Computed values

cubic intermetallic ZrNbV4 in F-43m, #216 (+0.5% uniaxial strain along [111]) was studied in rVV10, where its N(E) within ~0.2 eV of E_F equals 1.804 states/eV per atom.
Within DFT-HSE06, monoclinic BaGeAs2O8 in C2/m, #12 (+1% biaxial strain in the (001) plane) is found to have a volume of 14.4 Å^3/atom.
Within SCAN+rVV10, Cd2HgZnSe3S in Pmm2 (+1.2% biaxial strain in the (001) plane) is found to have a volume of 26.1 Å^3/atom.
orthorhombic ordered CsCaBr2.5Cl0.5 in Amm2, #38 was studied in DFT-HSE06 (remark: doubtful: it includes the strain energy of another functional's geometry), where its CsCaCl3–CsCaBr3 mixing energy (P4/mbm endmembers as reference) equals 0.188 meV atom⁻¹.